Calculated properties

Formula  Case  Theory  Remark  Result
single F-for-O substitution in an amorphous oxide with cation composition In:Ga:Zn = 2:3:1  O site, pre-defect bonds 1.84/1.85 Å to Ga and 2.16 Å to In, E_F = E_C, vs. ½F2 and ½O2  r2SCAN  a learned potential made the glass; not checked against measurements; one site in one model; the ion has left its site, so it's more like an interstitial near a neutral vacancy  formation energy (charge -1) 1.19 eV
interface-adjacent O vacancy for o-Hf0.5Zr0.5O2(100) on a-SiO2  5.7 Å into the orthorhombic Hf0.5Zr0.5O2 from interface 2, at a site bonded to 2 Hf + 1 Zr, Fermi level at the VBM of orthorhombic Hf0.5Zr0.5O2, against O2 molecules  HSE06  one site in one model; a nearby site is lower; a lower state of another sort isn't counted; not checked against measurements  formation energy (charge +1) 2.40 eV
CH2CHC adsorbed on Co/Si-terminated CoSi(100)  -  r²SCAN+rVV10//rev-vdW-DF2  the same calculation in rev-vdW-DF2 missed its lab check; the slab's lower magnetic state isn't used  formation energy (against CH4(g) and H2(g)) 3.50 eV
interstitial H near the interface of pseudomorphic Si0.5Ge0.5 on Si(001)  4.2 Å into the Si0.5Ge0.5 from interface 1, bonded to 2 Si at charge +1, bonded to 1 Si at charge -1, Fermi level at the VBM of Si0.5Ge0.5, against H2 molecules  HSE06  one site in one model; not checked against measurements  formation energy (charge +1) 1.33 eV; formation energy (charge 0) 1.79 eV; formation energy (charge -1) 1.84 eV
oxygen vacancy near the a-Al2O3/a-In3GaZn2O8 interface  interface 1, depth 3.3 Å into a-Al2O3, first shell of 4 Al, Fermi energy at the a-In3GaZn2O8 VBM, molecular O2 as reference  HISS  one site in one model; not checked against measurements  formation energy (charge 0) 7.37 eV
interstitial molecular O2 in amorphous gallium zinc oxide (Ga:Zn = 1:5)  void-edge site that at charge 0 holds end-on triplet O2, distal O not bonded to a metal, proximal O 2.47 Å from Zn, E_F at the conduction band bottom, measured against gas-phase O2  r2SCAN  a learned potential made the glass; not checked against measurements, and a related check on crystals missed; without dispersion; one site in one model  formation energy (charge 0) 0.57 eV; formation energy (charge -1) 0.03 eV
Al(N(CH3)2)F/Al3Ti(110) (Al termination)  -  RPBE//rev-vdW-DF2  the same calculation in rev-vdW-DF2 missed its lab check  formation energy (against Al(s), CH4(g), NH3(g), HF(g) and H2(g)) -0.21 eV
CH2OH adsorbed on Si-terminated NiSi2(111)  -  optB88-vdW//rev-vdW-DF2  the same calculation in rev-vdW-DF2 missed its lab check  formation energy (against CH4(g), H2O(g) and H2(g)) 0.76 eV